rev-vdW-DF2 gives a single W adatom on θ-TaN(0001) carrying a complete NH layer on the next N sites (remark: the same calculation in r2SCAN+rVV10 missed its lab check on metal adatoms; an idealized termination; one such structure, met by chance) an adsorption energy of the atom from vacuum, after it has incorporated into or reconstructed the surface of -7.979 eV. r2SCAN+rVV10 gives N_1 on monolayer MoSe2 (remark: not checked against measurements; one such structure, met by chance) an adsorption energy of the atom from vacuum, after it has incorporated into or reconstructed the surface of -2.747 eV.